{"formula": "atomic H adsorbed on Si-terminated CoSi2(111) precovered with 2.7 Me-amd per nm²", "case": "1.49 nm² cell, Me-amd: N,N'-dimethylacetamidinate", "xc": "rev-vdW-DF2", "remark": "this method missed its lab check on clean surfaces; the layer rearranges into a lower form than its reference; the clean surface's cell may differ in width", "change in adsorption energy relative to the clean surface (positive = weaker binding) [eV]": 0.05}
{"formula": "wurtzite AlN", "sg": "P63mc", "case": "Si-B pair (Si_Al–B_Al), charge -1, C1 symmetry, local vibrational mode: the 2nd highest of 4, mainly a stretch of N-B, in a phonon gap", "xc": "r²SCAN", "mode kinetic energy fraction on the defect B": 0.09, "normalized kinetic energy distribution (KED) weight in the mode for a neighboring Al atom 2.21 Å away from the defect's B": 0.07, "mode kinetic energy fraction on N at 1.67 Å from the defect B atom (higher value of 2 such neighbors)": 0.06, "normalized kinetic energy distribution (KED) weight in the mode for a neighboring N atom 1.68 Å away from the defect's B": 0.06, "normalized kinetic energy distribution (KED) weight in the mode for a neighboring N atom 1.79 Å away from the defect's Si": 0.05, "fractional contribution to the mode's kinetic energy from the smaller contributor of 2 nitrogen atoms 1.67 Å from the defect's boron": 0.04}
{"formula": "Zn segregated to the Σ3 (112)[1-10] coherent twin STGB in body-centred cubic W", "case": "substituting for W, 2.71 solute atoms per nm²", "xc": "LAK + Landauer transport", "remark": "the same calculation in r2SCAN missed its lab check on pure metals' clean boundaries; the functionals differ widely on the added resistance; may not be converged", "change in specific resistance relative to the clean grain boundary [fΩ m²]": 0.65, "specific resistance (resistance × area) [fΩ m²]": 1.76, "average probability of electron reflection [%]": 56.3, "ballistic Landauer conductance per unit area [×10¹⁵ S/m²]": 0.3200}
{"formula": "ferroelectric Pca2_1 HfO2(111) film sandwiched between Ru(0001) electrodes under short-circuit conditions", "case": "6 cation planes thick, hcp Ru strained to fit the film, abrupt single-domain model, polarization counted from cubic fluorite, with 1/2 N added for each outermost cation at its top interface, at the bottom electrode", "xc": "r²SCAN+rVV10", "remark": "this method missed its lab check; includes any change in the interface's bonding", "electron barrier change ΔΦn upon polarization switching (away from the electrode minus toward it) [eV]": -0.15, "effective screening length λ_eff [Å]": -0.020}
{"formula": "Al1 Os1", "sg": "Pm-3m", "case": "one I atom captured by the Os monovacancy, I next to 8 Al and 6 Os, including the vacancy's formation, I taken from HI with release of H2, removed Os referred to the pure element", "xc": "r²SCAN", "remark": "not checked against measurements", "E_sol (no ZPE) [eV]": 4.58, "heat of solution with zero-point correction [eV]": 4.59}
{"formula": "diffusion of the B interstitial or interstitialcy along the Σ3 (112)[1-10] symmetric tilt grain boundary in diamond-cubic Si", "case": "charge 0", "xc": "GGA-PBEsol", "remark": "not checked against measurements; a filled level lies in the conduction band, so the defect's own charge may not be the cell's", "energy of the segregated defect minus that of the same defect in bulk Si [eV]": -0.76}
{"formula": "AlI3 on Al/Ni-terminated NiAl(110) + 1.2 iPr-amd/nm² precoverage", "case": "1.64 nm² cell, iPr-amd: N,N'-diisopropylacetamidinate", "xc": "r²SCAN+rVV10//rev-vdW-DF2", "remark": "the same calculation in rev-vdW-DF2 missed its lab check on clean surfaces; a bond is so stretched that an adsorbate may be little more than its pieces; an adsorbed state may be short-lived; it may split as it lands; the clean surface's cell may differ in width", "change in adsorption energy relative to the clean surface (positive = weaker binding) [eV]": -0.07}
{"formula": "bare wurtzite ZnO(10-10)", "case": "ordered monolayer of the phosphonic acid C11H23O3P (R-PO(OH)2 → RPO3H* + H*, R = undec-10-enyl, H* on a surface anion), 2.39 molecules per nm², 2 per cell", "xc": "BEEF-vdW on rev-vdW-DF2 geometries", "remark": "not checked against measurements; protons moved, so the layer isn't quite the equation's product", "SAM formation energy per molecule vs the unfunctionalized surface and gas-phase precursor (negative if exothermic) [eV]": -3.51}